- gaseous WO, name: tungsten monoxide: r2SCAN-D4//ωB97X-D3(BJ) (remark: includes a large, rough spin-orbit shift; a ground state's spin is unsure) EA_ad 1.16 eV
- reconstructed m-HfO<sub>2</sub>(001) (initially bare) with 5.7 per nm² of O→2 Cl substitutions, recoil ejection of HfCl2 from the surface, HfCl<sub>2</sub> given 3.963 eV along the outward surface normal as one unit, bound by 1 Hf-O and 2 Hf-Cl bonds, Hf 1.98 Å beneath the top atom, 1.06 nm² cell, T = 0 K, one MD run, leaving fragment counted as the kicked atoms and any ligands that stayed on them, without those that detached: r2SCAN molecular dynamics (remark: may be off, as the trajectory didn't conserve energy well) magnetic moment within the departing fragment's atomic spheres at 32.04 fs 0.00 Bohr magnetons, magnetic moment within the departing fragment's atomic spheres at 77.04 fs 0.00 Bohr magnetons, magnetic moment within the departing fragment's atomic spheres at 155.04 fs 0.00 Bohr magnetons, magnetic moment within the departing fragment's atomic spheres at 248.04 fs 0.00 Bohr magnetons, magnetic moment within the departing fragment's atomic spheres at 353.03 fs 0.00 Bohr magnetons, magnetic moment within the departing fragment's atomic spheres at 485.03 fs 0.00 Bohr magnetons